formula	space group	system	functional	result
silver plumbite	C2/c, #15	-3% uniaxial strain along [100]	DFT (PBE)	maximum distance from Pb to its first-shell neighbors 2.488 Å; mean lateral strain ε_lat 1.151 %
PbCu2O2	C2/c, #15	-1.5% biaxial strain in the (010) plane	r2SCAN meta-GGA	maximum distance from Pb to its first-shell neighbors 2.471 Å; lattice strain Δd/d0 of the (010) planes 2.172 %
β-PbO	Pbcm	-	PBE+D3(BJ)	maximum distance from Pb to its first-shell neighbors 2.494 Å
PbCsClI2	Pmmm, #47	-	DFT (PBE)	maximum distance from Pb to its first-shell neighbors 2.830 Å
PbCs2O3	Cmcm, #63	-	DFT (PBEsol)	maximum distance from Pb to its first-shell neighbors 2.196 Å
lead zirconate	Amm2, #38	-	DFT (PBE)	maximum distance from Pb to its first-shell neighbors 2.665 Å
Pb3Cd4Sr4Te3	Cm, #8	-1.5% biaxial strain in the (001) plane	DFT (PBE)	maximum distance from Pb to its first-shell neighbors 3.177 Å; lattice strain Δd/d0 of the (001) planes 1.521 %
PbRb2O3	Cmcm, #63	-0.8% uniaxial strain along [100]	DFT (PBEsol)	maximum distance from Pb to its first-shell neighbors 2.191 Å; mean lateral strain ε_lat 0.164 %
CdPbCs2Br6	Pmm2, #25	+1.2% uniaxial strain along [010]	DFT-LDA	maximum distance from Pb to its first-shell neighbors 2.943 Å; mean lateral strain ε_lat -0.295 %
SnPb2S2Se	Imm2, #44	-1% uniaxial strain along [100]	DFT (PBEsol)	maximum distance from Pb to its first-shell neighbors 3.048 Å; mean lateral strain ε_lat 0.328 %
PbAg2GeTe4	Ama2, #40	-	r2SCAN meta-GGA	maximum distance from Pb to its first-shell neighbors 4.013 Å
Pd2PbO3	Cmmm, #65	-	r2SCAN meta-GGA	maximum distance from Pb to its first-shell neighbors 2.777 Å
CrPbO4	Cmmm	+0.5% biaxial strain in the (001) plane	DFT (PBEsol)	maximum distance from Pb to its first-shell neighbors 2.221 Å; lattice strain Δd/d0 of the (001) planes -0.370 %
PbSnSTe	Pmn21, #31	-	rev-vdW-DF2	maximum distance from Pb to its first-shell neighbors 2.880 Å
Pb6SSe2Te3	C2	+1.6% biaxial strain in the (100) plane	DFT (PBE)	maximum distance from Pb to its first-shell neighbors 3.505 Å; lattice strain Δd/d0 of the (100) planes -1.297 %
PbBiFeTiO6	Imm2	-1% biaxial strain in the (100) plane	r2SCAN meta-GGA	maximum distance from Pb to its first-shell neighbors 2.800 Å; lattice strain Δd/d0 of the (100) planes 0.525 %
scrutinyite (lead dioxide)	-	+1% biaxial strain in the (100) plane	DFT (PBEsol)	maximum distance from Pb to its first-shell neighbors 2.237 Å; lattice strain Δd/d0 of the (100) planes -1.163 %
NbLaPb2O6	Pmm2, #25	-2% uniaxial strain along [001]	DFT (PBEsol)	maximum distance from Pb to its first-shell neighbors 2.782 Å; mean lateral strain ε_lat 0.452 %
Sn2PbSi	Pmm2	+1.5% uniaxial strain along [010]	DFT (PBEsol)	maximum distance from Pb to its first-shell neighbors 2.867 Å; mean lateral strain ε_lat -0.449 %
PbSnGeSi3N8	Pm, #6	-1% biaxial strain in the (001) plane	DFT (PBE)	maximum distance from Pb to its first-shell neighbors 2.233 Å; lattice strain Δd/d0 of the (001) planes 0.693 %
Pb2SnTiO6	P21/c	+1.5% biaxial strain in the (001) plane	DFT (PBEsol)	maximum distance from Pb to its first-shell neighbors 2.859 Å; lattice strain Δd/d0 of the (001) planes -1.256 %
PbGeSSe	Pmn21	-	DFT (PBEsol)	maximum distance from Pb to its first-shell neighbors 3.150 Å
lead tellurite	P21/m, #11	-2% uniaxial strain along [010]	r2SCAN meta-GGA	maximum distance from Pb to its first-shell neighbors 2.738 Å; mean lateral strain ε_lat 0.686 %
ZrHfPbBaO6	Pmmm, #47	+1.5% biaxial strain in the (001) plane	DFT (PBEsol)	maximum distance from Pb to its first-shell neighbors 2.979 Å; lattice strain Δd/d0 of the (001) planes -1.109 %
PbSi3C2Ge2	Cmm2, #35	-1% uniaxial strain along [001]	r2SCAN meta-GGA	maximum distance from Pb to its first-shell neighbors 2.680 Å; mean lateral strain ε_lat 0.271 %
PbGe5	P21, #4	+1% biaxial strain in the (001) plane	DFT (PBEsol)	maximum distance from Pb to its first-shell neighbors 2.850 Å; lattice strain Δd/d0 of the (001) planes -0.943 %
orthorhombic CsPbBr3	Pnma	+1% uniaxial strain along [100]	r2SCAN meta-GGA	maximum distance from Pb to its first-shell neighbors 3.237 Å; mean lateral strain ε_lat -0.323 %
NbBiPb2O6	Pmm2, #25	at 4 GPa	r2SCAN+rVV10	maximum distance from Pb to its first-shell neighbors 2.785 Å; ΔV/V -5.873 %
PbSe	Cmcm	+2.4% uniaxial strain along [100]	rev-vdW-DF2	maximum distance from Pb to its first-shell neighbors 3.109 Å; mean lateral strain ε_lat -0.650 %
Ba3Ti2PbO9	Amm2	-	DFT (PBE)	maximum distance from Pb to its first-shell neighbors 2.236 Å
CdPbS2	Cm, #8	at 1.5 GPa	r2SCAN+rVV10	maximum distance from Pb to its first-shell neighbors 2.892 Å; ΔV/V -3.261 %
Pb3ZrTi2O9	Pm	+0.75% biaxial strain in the (001) plane	DFT (PBEsol)	maximum distance from Pb to its first-shell neighbors 2.875 Å; lattice strain Δd/d0 of the (001) planes -0.658 %